First-principles data

[DFT (PBE)] tantalum(IV) sulfide, free-standing 2D crystal: workfunction = 5.1 eV
[rev-vdW-DF2] HfTaNbC3 (010) (space group Imm2), d_slab = 4.5 Å: workfunction = 3.4 eV
[DFT (PBEsol)] ReMoW2S8, free-standing 2D crystal: workfunction = 4.3 eV
[DFT (PBE)] Pd (space group Fm-3m), (001) surface, 7.7 Å film: workfunction = 4.9 eV [experiment: Pd (Fm-3m): work function 5.12 eV (given as minus the chemical potential of the bulk metal)]
[RPBE] beta-cobalt (001), d_slab = 3.5 Å: workfunction = 4.4 eV [experiment: Co (fcc, Fm-3m): work function 5 eV]
[DFT (PBE)] Ni3Fe (100) (space group I4/mmm), d_slab = 3.5 Å: workfunction = 4.7 eV
[r2SCAN meta-GGA] TaWSi4 (010) (space group Cmmm), d_slab = 8.0 Å: workfunction = 4.3 eV
[DFT (PBE)] NbWSi4 (100) (space group C2/m), d_slab = 16.1 Å: workfunction = 4.3 eV
[DFT (PBEsol)] TiMoN2 (11-20) (space group P-6m2), d_slab = 4.3 Å: workfunction = 3.9 eV
[DFT (PBE)] TiCuAl4 (100) (space group P4/nmm), d_slab = 4.0 Å: workfunction = 3.8 eV
[DFT (PBE)] Sn3S2Se4, Ga substituting for Sn (next to 3 S and 3 Se) in a sheet, 1 in 9: workfunction = 6.1 eV
[DFT (PBEsol)] Ti2Mo2CN (100) (space group I-4m2), d_slab = 8.4 Å: workfunction = 4.0 eV